[r2SCAN+rVV10] SrCr2As2 (space group I4/mmm), neutral vacant strontium site, 25-atom cell, from the pure elements (remark: not the ground state; doubtful: it includes the strain energy of another functional's geometry): defect formation energy = 2.71 eV
[r2SCAN] (110)-oriented Fe3Pt2Ni surface (space group P4/mmm), 11.2 Å film: electronic density of states near the Fermi level (within about 0.2 eV) = 0.685 states/eV per atom, spin polarization near the Fermi level = -52.69 %, maximum atom-resolved spin moment = 3.399 μB